RbK₂GdV₂O₈ (space group P-3m1, No. 164)
functional: r²SCAN shifted to the HSE06 gap
ordinary index no at 589 nm (E ⊥ c): 1.85
real part of the refractive index for E ∥ c at 589 nm: 1.92

Cu2S2O7 (space group C2/c)
functional: r²SCAN shifted to the HSE06 gap
nb(589 nm): 1.73
n(589 nm, E ⊥ ab): 1.73
RI at 589 nm (along a): 1.75

C8H8Ag2N6O7S (space group Cc)
functional: r²SCAN+rVV10 shifted to the HSE06 gap
refractive index n at 6° from [100] (λ = 589 nm): 1.80
RI at 589 nm (close to the ab-plane normal): 1.96
nb(589 nm): 2.01

bismuth indium selenide BiIn₂Se₄ (space group P4/nnc, No. 126)
functional: r²SCAN+rVV10 shifted to the HSE06 gap
ordinary index no at 589 nm (E ⊥ c): 3.29
real part of the refractive index for E ∥ c at 589 nm: 3.16

C₁₄H₂₂Cu₃O₁₆S₂ (space group P-1, No. 2)
functional: r²SCAN+rVV10 shifted to the HSE06 gap
refractive index at 589 nm for light polarized at 42° to b: 1.55
principal refractive index at 589 nm (axis inclined 36° to c): 1.72
refractive index n at 36° from [100] (λ = 589 nm): 1.74

ScPSe₄ (space group P-1, No. 2)
functional: r²SCAN+rVV10 shifted to the HSE06 gap
principal refractive index at 589 nm (axis inclined 28° to c): 2.76
refractive index at 589 nm for light polarized at 23° to b: 3.02
RI at 589 nm (almost normal to the bc plane): 3.27

Rb₃NbTe₃Se (space group R3m, No. 160)
functional: r²SCAN+rVV10 shifted to the HSE06 gap
ordinary index no at 589 nm (E ⊥ c): 3.01
real part of the refractive index for E ∥ c at 589 nm: 2.68

copper uranium tin sulfide CuUSn₂S₅ (space group Cmc2₁, No. 36)
functional: r²SCAN+rVV10 shifted to the HSE06 gap
RI at 589 nm (along a): 3.64
nb(589 nm): 3.56
real part of the refractive index for E ∥ c at 589 nm: 3.34

palladium fluoride PdF₄ (space group P2₁2₁2₁, No. 19)
functional: r²SCAN shifted to the HSE06 gap
RI at 589 nm (along a): 2.18
nb(589 nm): 2.11
real part of the refractive index for E ∥ c at 589 nm: 2.23

CuS2Cl6 (space group P-1)
functional: r²SCAN+rVV10 shifted to the HSE06 gap
refractive index n at 19° from [100] (λ = 589 nm): 2.07
refractive index at 589 nm for light polarized at 19° to b: 2.79
RI at 589 nm (close to the ab-plane normal): 3.20

Tb2O3 (space group P-3m1)
functional: r²SCAN shifted to the HSE06 gap
ordinary index no at 589 nm (E ⊥ c): 2.05
real part of the refractive index for E ∥ c at 589 nm: 2.01
experiment: Tb2O3 (Ia-3): refractive index 1.964 (at 589 nm, only one index listed), refractive index 1.94 (ceramic)

cadmium beryllium telluride CdBeTe₂ (space group Pmn2₁, No. 31)
functional: r²SCAN+rVV10 shifted to the HSE06 gap
RI at 589 nm (along a): 2.84
nb(589 nm): 2.99
real part of the refractive index for E ∥ c at 589 nm: 2.88

GeP₇ (space group P2₁/c, No. 14)
functional: r²SCAN shifted to the HSE06 gap
refractive index n at 13° from [100] (λ = 589 nm): 3.94
principal refractive index at 589 nm (axis inclined 19° to c): 4.13
nb(589 nm): 4.24

potassium thallium bromide KTlBr₂ (space group P4/mmm, No. 123)
functional: r²SCAN shifted to the HSE06 gap + spin-orbit coupling
ordinary index no at 589 nm (E ⊥ c): 2.09
real part of the refractive index for E ∥ c at 589 nm: 2.10

Tl₂AgBr₂Cl₂ (space group Pmm2, No. 25)
functional: r²SCAN+rVV10 shifted to the HSE06 gap
RI at 589 nm (along a): 2.03
nb(589 nm): 2.09
real part of the refractive index for E ∥ c at 589 nm: 1.97

C₁₀H₁₃ClN₂O₄ (space group P2₁, No. 4)
functional: r²SCAN+rVV10 shifted to the HSE06 gap
refractive index n at 32° from [100] (λ = 589 nm): 1.66
nb(589 nm): 1.70
principal refractive index at 589 nm (axis inclined 24° to c): 1.92

NaInAl2Br8 (space group P-3m1)
functional: r²SCAN+rVV10 shifted to the HSE06 gap
ordinary index no at 589 nm (E ⊥ c): 1.78
real part of the refractive index for E ∥ c at 589 nm: 1.81

rubidium cerium copper selenide RbCeCuSe₃ (space group Cmcm, No. 63)
functional: r²SCAN+rVV10 shifted to the HSE06 gap
RI at 589 nm (along a): 3.47
nb(589 nm): 2.67
real part of the refractive index for E ∥ c at 589 nm: 3.69

Na₅P₃O₁₀ (space group C2/c, No. 15)
functional: r²SCAN shifted to the HSE06 gap
principal refractive index at 589 nm (axis inclined 22° to c): 1.50
nb(589 nm): 1.51
refractive index n at 15° from [100] (λ = 589 nm): 1.52
experiment: Na5P3O10 (β): refractive index 1.502 (at 589 nm, greatest principal value)

Na2Mg2US6 (space group C2/m)
functional: r²SCAN shifted to the HSE06 gap
n(589 nm, E ⊥ ab): 2.34
RI at 589 nm (along a): 2.58
nb(589 nm): 2.63

potassium lutetium oxide KLuO₂ (space group R-3m, No. 166)
functional: r²SCAN shifted to the HSE06 gap
ordinary index no at 589 nm (E ⊥ c): 1.88
real part of the refractive index for E ∥ c at 589 nm: 1.81

C₁₅H₁₀Br₄N₂ (space group P-1, No. 2)
functional: r²SCAN+rVV10 shifted to the HSE06 gap
refractive index n at 55° from [100] (λ = 589 nm): 1.79
refractive index n at 35° from [100] (λ = 589 nm): 2.01
principal refractive index at 589 nm (axis inclined 14° to c): 2.02

AuNbS3 (space group P21/m)
functional: r²SCAN+rVV10 shifted to the HSE06 gap
nb(589 nm): 3.44
RI at 589 nm (close to the ab-plane normal): 3.70
refractive index n at 8° from [100] (λ = 589 nm): 4.12

cesium rubidium palladium fluoride CsRbPdF₆ (space group P3m1, No. 156)
functional: r²SCAN shifted to the HSE06 gap
ordinary index no at 589 nm (E ⊥ c): 1.66
real part of the refractive index for E ∥ c at 589 nm: 1.64